brannerite-type magnesium metavanadate (space group C2/m, monoclinic); derived from HSE06, and from the study of self-trapping (r²SCAN, with the carrier's self-interaction removed), with any spin-orbit correction; calculated band gap (including any spin-orbit correction) minus the self-trapped hole level depth: 2.34 eV
RbOCN (space group Ima2); derived from HSE06, and from the study of self-trapping (r²SCAN, with the carrier's self-interaction removed), with any spin-orbit correction; calculated band gap (including any spin-orbit correction) minus the self-trapped hole level depth: 4.31 eV
La3In5O12 (space group Ia-3d, cubic); derived from HSE06+D3, and from the study of self-trapping (r²SCAN, with the carrier's self-interaction removed), with any spin-orbit correction; calculated band gap (including any spin-orbit correction) minus the self-trapped hole level depth: 2.11 eV
Sr2CuO2Cl (space group R-3m, rhombohedral); derived from HSE06, and from the study of self-trapping (r²SCAN, with the carrier's self-interaction removed), with any spin-orbit correction; calculated band gap (including any spin-orbit correction) minus the self-trapped hole level depth: 3.02 eV
Na2GeS3 (space group P21/c, monoclinic); derived from HSE06, and from the study of self-trapping (r²SCAN, with the carrier's self-interaction removed), with any spin-orbit correction; calculated band gap (including any spin-orbit correction) minus the self-trapped hole level depth: 2.73 eV
zabuyelite (lithium carbonate) (space group C2/c, monoclinic); derived from HSE06, and from the study of self-trapping (r²SCAN, with the carrier's self-interaction removed), with any spin-orbit correction; calculated band gap (including any spin-orbit correction) minus the self-trapped hole level depth: 4.74 eV
bismuth niobate (space group Cmc21, orthorhombic); derived from HSE06, and from the study of self-trapping (r²SCAN, with the carrier's self-interaction removed), with any spin-orbit correction; calculated band gap (including any spin-orbit correction) minus the self-trapped hole level depth: 2.59 eV
C12N2F10 (space group C2/c, monoclinic); derived from HSE06, and from the study of self-trapping (r²SCAN+rVV10, with the carrier's self-interaction removed), with any spin-orbit correction; calculated band gap (including any spin-orbit correction) minus the self-trapped hole level depth: 1.43 eV
Sr2Hf3O8 (space group C2/m, monoclinic); derived from HSE06, and from the study of self-trapping (r²SCAN, with the carrier's self-interaction removed), with any spin-orbit correction; calculated band gap (including any spin-orbit correction) minus the self-trapped hole level depth: 3.72 eV
TiSnO4 (space group Cmmm); derived from HSE06, and from the study of self-trapping (r²SCAN, with the carrier's self-interaction removed), with any spin-orbit correction; calculated band gap (including any spin-orbit correction) minus the self-trapped hole level depth: 2.00 eV
β-tellurium trioxide; derived from HSE06, and from the study of self-trapping (r²SCAN, with the carrier's self-interaction removed), with any spin-orbit correction; calculated band gap (including any spin-orbit correction) minus the self-trapped hole level depth: 1.56 eV
delafossite LaCuO2 (space group R-3m, rhombohedral); derived from HSE06, and from the study of self-trapping (r²SCAN+rVV10, with the carrier's self-interaction removed), with any spin-orbit correction; calculated band gap (including any spin-orbit correction) minus the self-trapped hole level depth: 2.87 eV